Computed values

1. SrSi(BO3)2 (space group R-3): r²SCAN+rVV10 B_0 147 GPa
2. Pd3Hg7 (space group P21/m): r²SCAN B_0 68 GPa
3. K2(NO2)(NO3) (space group Pmc21): r²SCAN B_0 19 GPa
4. Co7Ni (space group P-6m2): r²SCAN B_0 227 GPa
5. Li4Sn (space group R-3m): r²SCAN+rVV10 B_0 26 GPa
6. Ta2Ge3Si (space group P3_112): r²SCAN B_0 171 GPa
7. MgTe (magnesium telluride) (space group Pa-3): r²SCAN+rVV10 B_0 39 GPa
8. La4Mg3MnBi4 (space group P-42m): r²SCAN+rVV10 B_0 51 GPa